According to HSE06 on r²SCAN geometries, an In atom (with a share of the trapped electrons; neighbours O at 2.12, 2.15, 2.26 and 2.54 Å; nearest metal Zn at 2.72 Å; 1.92 Å from the defect) at an O vacancy (charge 0; the missing O was bonded to 2 In and 1 Zn; nearest metals Zn at 1.7 Å, In at 1.9 Å, In at 2.4 Å, Zn at 2.9 Å and Zn at 3.1 Å) in melt-quenched amorphous InGaZnO4 (quench rate 270 K/ps) (remark: such values missed their lab check, which had only other elements; a learned potential made the glass) has a quadrupole coupling constant C_Q of ¹¹⁵In of -368 MHz and an electric field gradient asymmetry parameter of 0.49.

According to r²SCAN + transition-state theory, an O vacancy in amorphous Ga-Zn oxide (Ga:Zn = 1:1) (162-atom sample no. 6) (remark: a learned potential made the glass; not checked against measurements) has a log₁₀(D / cm² s⁻¹) at 100 °C for EF = E_CBM, including trapping at q = 0 of -24.0, a log₁₀(D / cm² s⁻¹) at 200 °C for EF = E_CBM, including trapping at q = 0 of -19.4, a log₁₀(D / cm² s⁻¹) at 300 °C for EF = E_CBM, including trapping at q = 0 of -16.4 and a log₁₀(D / cm² s⁻¹) at 400 °C for EF = E_CBM, including trapping at q = 0 of -14.4.

At the r²SCAN-D4//rev-vdW-DF2 level, BeCl2 (solid) (chain structure, space group Ibam, 2 formula units per primitive cell) (remark: the same calculation in rev-vdW-DF2 missed its lab check on differences between like compounds; melting and decomposition are ignored) shows a log10(p_vap/Pa) at 25 °C of -8.2, a log10(p_vap/Pa) at 250 °C of 1.4, a log10(p_vap/Pa) at 300 °C of 2.6, a log10(p_vap/Pa) at 350 °C of 3.6 and an equilibrium sublimation temperature at p = 1 Torr of 552 K.

At the r²SCAN+rVV10 level, anatase TiO2 with 1 N for O and 1 interstitial H in 8 formula units (lowest arrangement found, stress-free) (remark: this method missed its lab check; these methods wrongly put other TiO2 phases below rutile) shows an energy relative to rutile of -15.7 meV per formula unit.